Computed values

formula, case, theory, remark, result
tetragonal (P42/nmc) HfO2 with Eu on 18.8% of the cation sites and compensating vacancies on 4.69% of the O sites, "stress-free, one quasi-random Hf26Eu6O61 cell", HSE06 on r2SCAN+rVV10 geometries, "not checked against measurements; the tetragonal cell is distorted, and is tetragonal only on average; nearer to cubic than to tetragonal; 4f levels left out", calculated band gap Eg (counting any defect levels) 5.72 eV
wurtzite GaN with Be on 8.33% of the cation sites and Sn on 8.33% of the cation sites, "stress-free, one quasi-random Ga40Be4Sn4N48 cell, lowest unconstrained path found for polarization reversal in 48 formula units", HSE06 on r2SCAN+rVV10 geometries, -, calculated band gap Eg (at the transition state) 2.65 eV
"layered hexagonal GaN co-doped with 16.7 cat% Be and 16.7 cat% Si, held flat", "stress-free, one quasi-random Ga32Be8Si8N48 cell", DFT (r2SCAN), the same calculation in HSE06 missed its lab check, calculated band gap Eg (counting any defect levels) 2.09 eV
perovskite CaTiO3:Pb (4 Pb_Ca per 8 f.u.), "one quasi-random cell, stress-free, space group P42mc", DD-PBE0 on r2SCAN+rVV10 geometries, not checked against measurements; functionals give different forms of the perovskite cell; one mode may be slightly unstable, calculated band gap Eg 3.29 eV